Computed values

DFT-PBEsol run on MoSi2C3 (Imm2, #44) finished: atomic volume = 11.1 Å³/atom
EAM (force field) run on NiAl2 (P21/m, #11) (remark: doubtful: it relaxed to a cell whose proportions differ from the given one's by over 8%) finished: atomic volume = 14.9 Å³/atom
DFT-HSE06 run on Ge2Si3 (R3m, #160) finished: atomic volume = 21.1 Å³/atom
DFT-HSE06 run on Rb2AuCl (Cmcm, #63), -1.2% strain applied along the [010] axis finished: atomic volume = 37.8 Å³/atom